Calculated properties

Zr4Mo4Al3Ga (Amm2), -2.4% biaxial strain in the (001) plane by PET-OMat-S (machine-learned potential) => volume 17.7 A^3/atom
InAsO4 (indium arsenate) (I-4) by SevenNet-0 (machine-learned potential) => isotropic shear modulus μ (Hill approximation) 7.14 GPa, Hill Young's modulus E_H 17.58 GPa, single-crystal elastic constant C11 25.09 GPa, single-crystal elastic constant C12 -4.82 GPa, single-crystal elastic constant C13 11.34 GPa, single-crystal elastic constant C33 20.88 GPa
tetragonal yttrium disilicide by r2SCAN meta-GGA => (ρλ)_c 10.06 10⁻¹⁶ Ω m²
MoGeAs (P4/nmm), on the lattice of NbGeAs by DFT (PBEsol) => (ρλ)_c 14.28 10⁻¹⁶ Ω m²
HfNi5 (Cmmm) by SCAN => near-Fermi-level density of states (DOS, window half-width ≈ 0.2 eV) 1.024 states/eV per atom
CaSn2Se3 (P-3m1) by SCAN+rVV10 => effective mass of electrons 0.18 m_e
CaB2Se4 (Cccm), on the lattice of CaB2S4 by HISS+SOC => computed min. direct gap 2.352 eV
Mo3Rh2Pt (P-6m2) by DFT (PBEsol) => single-crystal elastic constant C33 547.6 GPa, single-crystal elastic constant C44 143.8 GPa, Poisson's ratio (Hill) 0.326, longitudinal sound speed in the polycrystalline material 5.833 km s⁻¹, transverse sound velocity v_t of the polycrystalline aggregate 2.962 km s⁻¹, elastic-constant Debye temperature T_D 405.0 K
ordered Mg0.25Cd0.75Te (Amm2) by r2SCAN meta-GGA => computed min. direct gap 1.522 eV
GaAl2P2As (I-4m2), +4.5% uniaxial strain along [110] by HSE06 hybrid DFT => computed bandgap energy 2.03 eV
CdSnGeZnO4 (Pm) by HSE06 hybrid DFT (remark: doubtful: it includes the strain energy of another functional's geometry) => ΔH_f -1.15 eV/atom
Mo2In3Sb (Fmm2) by LDA (VWN) => near-Fermi-level density of states (DOS, window half-width ≈ 0.2 eV) 0.462 states/eV per atom
In2Te5 (diindium pentatelluride) (C2/m) by HSE06+D3(BJ) => computed bandgap energy 0.90 eV
Zr2WMo (P4mm) by r2SCAN meta-GGA => (ρλ)_c 14.48 10⁻¹⁶ Ω m²
Pd3Al2GaO6 (C2/m) by MACE-MPA-0 (machine-learned potential) => volume 11.2 A^3/atom
ScAu2Ga4 (R-3m) by r2SCAN meta-GGA => ΔH_f -0.41 eV/atom